1. initially bare cubic TaN(100), then modified (added Cl: 7.8 per nm²), recoil ejection of Cl from the surface, 0.77 nm² slab at 0 K, outermost Cl launched along the outward normal, 1 bond to substrate Ta: DFT-r2SCAN Cl–Ta internuclear separation for the bond holding it to the surface before the recoil is applied 2.30 Å, Bader partial charge on the recoil chlorine atom before it is kicked -0.51 e, average net atomic charge (Bader) per Ta atom bonded to it before the recoil is applied 2.14 e